{"compound": "Y2PO", "space_group": "Pmmn", "method": "DFT-r2SCAN", "CIELAB lightness": 57, "CIELAB red-green coordinate a*": -6, "color parameter b*": -1, "C*": 7}
{"compound": "BiSc2Se", "space_group": "R-3m", "method": "DFT-r2SCAN", "CIELAB lightness": 69, "CIELAB red-green coordinate a*": -1, "color parameter b*": -3, "C*": 3}
{"compound": "NbRuPt", "space_group": "Cmcm", "method": "DFT-r2SCAN", "CIELAB lightness": 82, "CIELAB red-green coordinate a*": 0.00, "color parameter b*": 2, "C*": 2}
{"compound": "ScCa", "space_group": "P4/nmm", "method": "DFT-r2SCAN", "CIELAB lightness": 85, "CIELAB red-green coordinate a*": -5, "color parameter b*": 19, "C*": 20}
{"compound": "Ru2LaP2", "space_group": "I4/mmm", "method": "DFT-r2SCAN", "CIELAB lightness": 72, "CIELAB red-green coordinate a*": 0.00, "color parameter b*": -3, "C*": 3}
{"compound": "Hf4SnC2Sb", "space_group": "P-6m2", "method": "DFT-r2SCAN", "CIELAB lightness": 74, "CIELAB red-green coordinate a*": 6, "color parameter b*": -1, "C*": 6}
{"compound": "Sn2CuPdLa", "space_group": "P2_1/m", "method": "DFT-r2SCAN", "CIELAB lightness": 75, "CIELAB red-green coordinate a*": 3, "color parameter b*": 5, "C*": 6}
{"compound": "Pd12Ti3Sc", "space_group": "P4/mmm", "method": "DFT-r2SCAN", "CIELAB lightness": 84, "CIELAB red-green coordinate a*": 3, "color parameter b*": 5, "C*": 6}
{"compound": "AlMg3Y4", "space_group": "R-3m", "method": "DFT-r2SCAN", "CIELAB lightness": 78, "CIELAB red-green coordinate a*": 0.00, "color parameter b*": -2, "C*": 2}
{"compound": "IrMo3Nb4", "space_group": "Pmmm", "method": "DFT-r2SCAN", "CIELAB lightness": 84, "CIELAB red-green coordinate a*": 1, "color parameter b*": 7, "C*": 7}
{"compound": "Sn3Eu", "space_group": "Pm-3m", "method": "DFT-r2SCAN", "CIELAB lightness": 91, "CIELAB red-green coordinate a*": -2, "color parameter b*": 2, "C*": 3}
{"compound": "IrBaGe2", "space_group": "Cmcm", "method": "DFT-r2SCAN", "CIELAB lightness": 74, "CIELAB red-green coordinate a*": 0.00, "color parameter b*": 11, "C*": 11}
{"compound": "Zn9Pd2Mg3", "space_group": "Immm", "method": "DFT-r2SCAN", "CIELAB lightness": 89, "CIELAB red-green coordinate a*": -1, "color parameter b*": 3, "C*": 3}
{"compound": "RhCoSc2", "space_group": "P4/mmm", "method": "DFT-r2SCAN", "CIELAB lightness": 71, "CIELAB red-green coordinate a*": 2, "color parameter b*": -3, "C*": 3}
{"compound": "Zr2ScAg2S6", "space_group": "P-31m", "method": "DFT-r2SCAN", "CIELAB lightness": 64, "CIELAB red-green coordinate a*": -2, "color parameter b*": 0.00, "C*": 2}
{"compound": "AuCuO2", "space_group": "C2/m", "method": "DFT-r2SCAN", "CIELAB lightness": 68, "CIELAB red-green coordinate a*": 2, "color parameter b*": 6, "C*": 7}
{"compound": "CuRh5", "space_group": "P4/mmm", "method": "DFT-r2SCAN", "CIELAB lightness": 91, "CIELAB red-green coordinate a*": 0.00, "color parameter b*": 3, "C*": 3}
{"compound": "AuCu2Pt5Y2", "space_group": "P4/mbm", "method": "DFT-r2SCAN", "CIELAB lightness": 80, "CIELAB red-green coordinate a*": 1, "color parameter b*": 0.00, "C*": 1}
{"compound": "V3Ru4Si", "space_group": "R-3m", "method": "DFT-r2SCAN", "CIELAB lightness": 83, "CIELAB red-green coordinate a*": 0.00, "color parameter b*": 1, "C*": 1}
{"compound": "SrPd2Ga3", "space_group": "P6/mmm", "method": "DFT-r2SCAN", "CIELAB lightness": 79, "CIELAB red-green coordinate a*": 7, "color parameter b*": 10, "C*": 12}
{"compound": "AlNb2B6", "space_group": "P6/mmm", "method": "DFT-r2SCAN", "CIELAB lightness": 79, "CIELAB red-green coordinate a*": 1, "color parameter b*": 5, "C*": 5}
{"compound": "Au3CaSb2", "space_group": "Immm", "method": "DFT-r2SCAN", "CIELAB lightness": 84, "CIELAB red-green coordinate a*": -2, "color parameter b*": 7, "C*": 8}
{"compound": "ZnAg3Sr4", "space_group": "Pmm2", "method": "DFT-r2SCAN", "CIELAB lightness": 84, "CIELAB red-green coordinate a*": -1, "color parameter b*": 5, "C*": 5}
{"compound": "Zr8C2N", "space_group": "C2/m", "method": "DFT-r2SCAN", "CIELAB lightness": 75, "CIELAB red-green coordinate a*": 0.00, "color parameter b*": 2, "C*": 2}
{"compound": "Hg4Na4K3", "space_group": "Immm", "method": "DFT-r2SCAN", "CIELAB lightness": 90, "CIELAB red-green coordinate a*": 0.00, "color parameter b*": -2, "C*": 2}
{"compound": "InCoYLa2", "space_group": "P4/mmm", "method": "DFT-r2SCAN", "CIELAB lightness": 75, "CIELAB red-green coordinate a*": 1, "color parameter b*": -3, "C*": 3}
{"compound": "Mo3W6Nb2", "space_group": "C2/m", "method": "DFT-r2SCAN", "CIELAB lightness": 81, "CIELAB red-green coordinate a*": 1, "color parameter b*": 2, "C*": 3}
{"compound": "Sn9In2Ba", "space_group": "R-3m", "method": "DFT-r2SCAN", "CIELAB lightness": 88, "CIELAB red-green coordinate a*": 1, "color parameter b*": -3, "C*": 3}
{"compound": "PtTa2Ti", "space_group": "P4_2/mmc", "method": "DFT-r2SCAN", "CIELAB lightness": 85, "CIELAB red-green coordinate a*": -1, "color parameter b*": 2, "C*": 2}
{"compound": "BiZr4AsP2", "space_group": "P-6m2", "method": "DFT-r2SCAN", "CIELAB lightness": 76, "CIELAB red-green coordinate a*": -1, "color parameter b*": 4, "C*": 4}
{"compound": "Er5Ge3C", "space_group": "P63/mcm", "method": "DFT-r2SCAN", "CIELAB lightness": 72, "CIELAB red-green coordinate a*": -3, "color parameter b*": -3, "C*": 4}
{"compound": "Ga2CuSc2", "space_group": "P4/mbm", "method": "DFT-r2SCAN", "CIELAB lightness": 76, "CIELAB red-green coordinate a*": 0.00, "color parameter b*": -1, "C*": 1}